DFT results

Task: estimate the PBEsol+SOC result for Ti3Zn2Cd [Cmmm].
Answer: magnetization M 0.23 μB/atom

Q: What does HSE give for MnPt5 [Cmmm]?
A: The magnetization M is 0.99 μB/atom.

Task: estimate the HSE result for VCrPt4 [Pmmm].
Answer: magnetization M 0.81 μB/atom

Q: What does HSE give for Sc2MnAuC [P4/mmm] (at p = 4 GPa) (remark: not the ground state)?
A: The magnetization M is 0.66 μB/atom.

Task: estimate the r²SCAN+SOC result for K3Pr2YS6 [C2/m].
Answer: magnetization M 0.33 μB/atom

Q: What does GGA-PBEsol give for FeNbF6 [Fm-3m] (+1% biaxial strain parallel to (001))?
A: The magnetization M is 0.38 μB/atom.

Q: What does rMGGAC give for NbMoSeTe3 [P3m1] (remark: doubtful: the run may have ended in a false, metastable or unconverged electronic or spin state)?
A: The magnetization M is 0.00 μB/atom.

In experiments on CoMnO3 (ilmenite, R-3), the saturation moment per atom is 0.14 μB (approximate, per formula unit).
Q: What does GGA-PBEsol give for CoMnO3 [R3] (remark: doubtful: a reported test of magnetic order or of stability may not show what is said of it)?
A: The magnetization M is 0.40 μB/atom.

Q: What does r²SCAN+D3(BJ)-ATM give for La6IrO12 [R-3]?
A: The magnetization M is 0.16 μB/atom.

Task: estimate the r²SCAN+SOC result for Hf2Zr2TiCrN6 [C2] (remark: not the ground state).
Answer: magnetization M 0.26 μB/atom

Q: What does r²SCAN+SOC give for Zr8Fe3Ge [P422]?
A: The magnetization M is 0.28 μB/atom.

Task: estimate the r²SCAN+SOC result for W3Mn [Fm-3m].
Answer: magnetization M 0.46 μB/atom

Task: estimate the GGA-PBEsol result for Rh2Ni3 [Immm] (-1% biaxial strain parallel to (100)) (remark: doubtful: two programs disagree under PBEsol).
Answer: magnetization M 0.00 μB/atom

Q: What does AM05 give for Ba2CrTaSO5 [I4mm] (remark: not the ground state)?
A: The magnetization M is 0.30 μB/atom.

Task: estimate the GGA-PBEsol result for GdMnFeSi2 [I-4m2].
Answer: magnetization M 1.94 μB/atom

Q: What does r²SCAN give for FeTiF6 [P-1] (in the unit cell of MnTiF6)?
A: The magnetization M is 0.00 μB/atom.